Computed values

TiRu2OsAl2 (space group Pmma) by r2SCAN -> net spin moment 0.00 μ_B/atom
BaTeO4 (space group Pbcn) by r2SCAN -> net spin moment 0.00 μ_B/atom